Calculated properties

With r²SCAN, we obtain for a (0001) slab of YNb$_3$S$_6$ (P6$_3$/mcm) (terminated by half a plane of Y over 3 S, from the bulk band edges) a CBM depth below vacuum of 1.77 eV.
With HSE, we obtain for the (001) surface of Sr2NdSbO6 (P21/c) (ending in O over 2 Sr, from the bulk band edges) (remark: 4f levels left out) a CBM depth below vacuum of -0.25 eV.
Calculations on a (10$\bar{1}$1) slab of Ba$_2$LaFe$_3$O$_9$ (P$\bar{3}$m1) (terminated by half a plane of FeO$_2$ over O, from the bulk band edges) with HSE yield a CBM depth below vacuum of 4.43 eV.
In the lab, TlI (Cmcm) shows an electron affinity of 3 eV (p-type). With r²SCAN+rVV10, we obtain for the (111) surface of TlI (Cmcm) (ending in I over Tl, from the bulk band edges) a CBM depth below vacuum of 3.35 eV.
With HSE, we obtain for a (210) slab of luzonite-type In$_3$GaAs$_4$ (P$\bar{4}$3m) (terminated by half a plane of InGa over As, from the bulk band edges) a CBM depth below vacuum of 4.41 eV.
Calculations on a (010) slab of Cd$_4$TeSe$_3$ (Pmm2) (terminated by CdSe over CdSe and CdSe, from the bulk band edges) with HSE yield a CBM depth below vacuum of 4.64 eV.
With r²SCAN, we obtain for the (110) surface of Mg3P2 (Ia-3) (ending in Mg2P over Mg2P2, from the bulk band edges) a CBM depth below vacuum of 3.15 eV.
Calculations on the (001) surface of CuWO4 (P-1) (ending in half a plane of O over WO2, from the bulk band edges) with HSE yield a CBM depth below vacuum of 5.35 eV.